We ran PBEsol+DMFT on a sheet of VMn3Te8 (R-3m) (1 layer) and found that its max. long-lived d moment (PM state) is 3.186 Bohr magnetons and its largest instantaneous d-shell magnetic moment is 3.401 Bohr magnetons. When Zn at the In position (Zn_In) (site 3 of 5) in AlIn₅N₅As (P1, No. 1) (1/10 substitution) is calculated with r2SCAN, the cell length a is 3.439 Å, the b-axis lattice constant is 6.276 Å, the lattice constant c is 9.534 Å, the mean dopant–neighbour distance over the 4 closest atoms is 2.183 Å and the ΔV_atom/V_atom is -2.216 %. When a thin film exposing the (100) face of Hf₄TiC₅ (hafnium titanium carbide) (thickness ≈ 7 Å, indexed as {310} in the underlying cubic cell, B substituted for the outermost C) is calculated with HSEsol+SOC, the electron work function is 4.04 eV. We ran r2SCAN+rVV10 on the (101) surface of scheelite-type YVO4 (I41/a) (9.1 Å film) and found that its valence band maximum below the vacuum level is 6.38 eV.